First-principles data

Task: estimate the MACE-MPA-0 (machine-learned potential) result for Zr4Fe3RuCo16 in P-43m.
Answer: transverse speed of sound in a polycrystal 2.808 km/s and elastic Debye temperature 399.5 K

Q: What does HISS give for the (110) surface of ScHf4Rh5 in P4/mmm (9.2 Å film)?
A: The work function is 4.2 eV.